Calculated properties

When gaseous CF2BrI⁺ (doublet, cation of: bromodifluoroiodomethane) is calculated with ωB97X-D3(BJ), the C-F distance (center to ligand) is 1.301 Å, the C-Br distance is 1.933 Å, the C-I distance is 2.163 Å, the Br-C-F angle is 113 degrees, the Br-C-I angle is 92 degrees and the F-C-F angle is 112 degrees.